DFT results

Q: What does rev-vdW-DF2 give for SiFI3(ads) → SiFI2(ads) + I(ads) on Si-terminated TaSi2(10-12) (remark: not checked against measurements; the surface itself rearranges)?
A: The reaction energy (each species adsorbed separately) is -1.66 eV.

Task: estimate the ωB97X-D3(BJ) result for the transition state of the gas-phase ligand exchange Si(CH3)3(N(CH3)2) + SiH2Cl2 → SiCl(CH3)2(N(CH3)2) + SiH2ClCH3 (singlet path).
Answer: magnitude of the imaginary frequency 96 cm-1 and total Hirshfeld charge on the first reactant's atoms 0.56 e

Task: estimate the r2SCAN meta-GGA result for Nb- and N-doped o-HfO2 (Pca2₁), Nb on 6.25% of cation sites and N on 3.12% of anion sites (fully relaxed, one Hf30Nb2O62N2 special quasirandom structure (SQS), single-domain, x_1 along the long axis and x_3 along P, with P referenced to fluorite) (remark: not checked against measurements).
Answer: elastic constant C11 370 GPa, elastic constant C22 413 GPa, elastic constant C33 414 GPa, elastic constant C23 133 GPa, elastic constant C13 105 GPa and elastic constant C12 136 GPa

Task: estimate the HSE06-D3(BJ)//r2SCAN+rVV10 result for the reaction PH3(g) → PH2* + H* (dissociative adsorption) at two neighbouring rebonded atoms at a step's foot (bare Ge and bare Ge) on otherwise H-covered Si(001)-(2×1) with SB steps (rebonded) (4.73 nm² simulation cell) (remark: not checked against measurements).
Answer: adsorption energy before reaction (negative if bound) -1.10 eV and reaction energy (from the separated reactants to the product) -2.11 eV

Q: What does r2SCAN meta-GGA give for interstitial F in zinc blende BN (minimum-energy geometry along the jump path) (remark: depends on the cell's size; not checked against measurements)?
A: The relaxation volume (charge -1, Fermi level at the valence band top) is 11.9 Å³ and the relaxation volume (charge -1, Fermi level at the conduction band bottom) is 11.4 Å³.

Task: estimate the LC-ωPBE-D3(BJ)/SMD//B3LYP-D4 with no outer waters result for the aqueous equilibrium [TiF3(OH)(H2O)2] + HF ⇌ [TiF4(H2O)2] + H2O (remark: not checked against measurements, and ωB97M-V/SMD's mean absolute error on binding constants is 8.1 log units).
Answer: log10 of the equilibrium constant at 25 °C 7.7

Q: What does HSE06 (partly with r2SCAN force constants) + T-matrix and Boltzmann transport give for an In-for-Ga substitution in GaN (gallium nitride) (neutral charge state, isotropic average) (remark: the same calculation in r2SCAN missed its lab check)?
A: The lattice thermal conductivity at 300 K (1e17 defects/cm³) is 238 W/(m K), the lattice thermal conductivity at 300 K (1e18 defects/cm³) is 236 W/(m K), the lattice thermal conductivity at 300 K (1e19 defects/cm³) is 219 W/(m K), the lattice thermal conductivity at 300 K (1e20 defects/cm³) is 151 W/(m K) and the lattice thermal conductivity at 300 K (1e21 defects/cm³) is 66.3 W/(m K).

Q: What does ωB97M(2) with measured sublimation enthalpies give for the reaction Mo(PhEt)2(g) + 22 CH3CH(CH3)OH(g) → Mo(s) + 22 CH3C(CH3)O(g) + 16 CH4(g) (PhEt: ethylbenzene) (remark: the same calculation in ωB97M-V missed its lab check)?
A: The reaction enthalpy at 298 K is -1.30 eV.